Computed values

With HSE06, we obtain for Sn5SiGe6 (space group P3m1) (-1% biaxial strain in the (0001) plane) a calculated band gap of 0.00 eV.

Calculations on KAgHgS2 (space group C2/m) (-1.5% biaxial strain in the (010) plane) with LDA yield a calculated band gap of 0.33 eV.

With optB88-vdW, we obtain for Au2 Ga2 Sr1 (space group Fddd, #70) (remark: doubtful: it includes the strain energy of another functional's geometry) a ΔEf of -0.52 eV atom⁻¹.

With HSE06, we obtain for Sc3VN4 (space group P2/c) a calculated band gap of 0.00 eV.

With HSE06, we obtain for Mo2 Re1 Te8 V1 (space group Imm2, #44) (-2% (010) biaxial strain) a calculated band gap of 1.09 eV.

Calculations on C₃H₆Cl₆Si₃ (space group P1̄, #2) (at a pressure of 1 GPa) with rVV10 (remark: without LO-TO splitting) yield an ω_max(Γ) of 3036 cm^-1.

Calculations on Pb3ZnSTe3 (space group R3m) (on the lattice of Cd3ZnSTe3) with LDA (remark: doubtful: a control may not isolate what it is meant to, or may not be quite as described) yield an average electron effective mass of 0.29 m_e.

Calculations on As1 C2 In1 V4 (space group P6̄m2, #187) with PBEsol yield a bulk modulus B of 189 GPa.

With MACE-MPA-0 (machine-learned potential), we obtain for Ti3Co8Al (space group P3m1) a bulk modulus B of 182 GPa.

With rVV10, we obtain for C4H12Ge (space group Pnma) a mh* (harmonic average over directions) of 2.307 m_e.

Calculations on Ge1 La2 N2 Rh2 Si1 (space group Imma, #74) with PBEsol+DMFT yield a maximum PM-phase persistent d-shell moment of 0.011 Bohr magnetons, a maximum instantaneous local moment of a d shell of 1.168 Bohr magnetons and a quasiparticle mass renormalisation of 1.029.

With rVV10, we obtain for S3 Se1 W2 (space group R3m, #160) (R3m atomic arrangement with 20% mixed pairs) an atomic volume of 19.2 Å³/atom.

With WC, we obtain for Sr2RhZnN (space group P4/mmm) a ΔEf of -0.56 eV atom⁻¹.

Calculations on Cu1 In1 Mn2 Te4 (space group I4̄2m, #121) with PBEsol+U yield a net spin moment of 0.00 μB/atom.

Calculations on Ge1 Si5 Sn2 (space group Imm2, #44) with PBEsol yield a ΔEf of 0.13 eV atom⁻¹.

With PET-MAD-S 1.6 (machine-learned potential), we obtain for Pb2Zn2SnSe5 (space group R3m) (remark: doubtful: it relaxed to a cell whose proportions differ from the given one's by over 8%) a ΔEf of -0.55 eV atom⁻¹.

Calculations on Co2 Mn1 Ni4 Pt1 (space group P4/mmm, #123) with HSE06 yield a net spin moment of 1.43 μB/atom.

With r2SCAN, we obtain for As2 Cs1 O7 V1 (space group C2, #5) (+1.5% (010) biaxial strain) a maximum atom-resolved spin moment of 1.855 Bohr magnetons, an elastic strain energy of 1.273 meV/atom and a mean in-plane stress (negative in compression) of 0.915 GPa.

With HSE06, we obtain for H3 Li3 Mo1 O3 (space group R3, #146) an atomic volume of 10.0 Å³/atom.

With r2SCAN, we obtain for Ca1 O10 Sr1 Ti4 (space group P1, #1) (-2% (100) biaxial strain) an atomic volume of 12.7 Å³/atom.

Calculations on CBr₄ phase II (at a pressure of 6 GPa) with r2SCAN+D3(BJ) (remark: without LO-TO splitting) yield an ω_max(Γ) of 673 cm^-1.

Calculations on Cr1 Hf2 Mn1 (space group Fm3̄m, #225) with r2SCAN yield a ΔEf of 0.05 eV atom⁻¹.

Calculations on Ag1 Ba1 Mg1 (space group P4/nmm, #129) with HSE06 (remark: doubtful: it includes the strain energy of another functional's geometry) yield a ΔEf of -0.19 eV atom⁻¹.

With PBEsol, we obtain for Ga1 Ni1 O3 (space group P6₃/mmc, #194) a net spin moment of 0.20 μB/atom.

Calculations on FeIrPt6 (space group I4/mmm) with r2SCAN yield a near-Fermi-level density of states (DOS, window half-width ≈ 0.2 eV) of 0.721 states/eV per atom, a spin polarization P close to the Fermi level of 10.22 % and a maximum atom-resolved spin moment of 3.510 Bohr magnetons.

Calculations on Co1 Cu1 In1 (space group I4mm, #107) (at a pressure of 12 GPa) with r2SCAN yield an atomic volume of 12.9 Å³/atom.

With OFR2, we obtain for Co1 Ni2 Ru5 (space group I4/mmm, #139) (at a pressure of 8 GPa) a net spin moment of 0.22 μB/atom.

With PBEsol, we obtain for cubic PbZrO3 (space group Pm-3m) a median optical transition energy of 5.683 eV.

Calculations on Hf2Zr2N3 (space group R3m) with PBEsol yield a near-Fermi-level density of states (DOS, window half-width ≈ 0.2 eV) of 0.637 states/eV per atom.

Calculations on Ga1 In1 P2 (space group P3m1, #156) ((0001) in-plane biaxial strain of +3%, no out-of-plane cell relaxation) with GLLB-SC yield a calculated band gap of 0.85 eV. Measurements on Ga1 In1 P2 (phase not stated) find a band gap of 1.83 eV (p-type).

Calculations on Bi4 P2 Se3 (space group P3̄m1, #164) (in the Bi₄As₂Se₃ lattice) with LDA yield a calculated band gap of 0.35 eV.

Calculations on Ag1 Cr1 P2 S6 (space group P2/c, #13) (uniaxial [001] strain of +2.4%) with rev-vdW-DF2 (remark: not the ground state) yield a net spin moment of 0.30 μB/atom.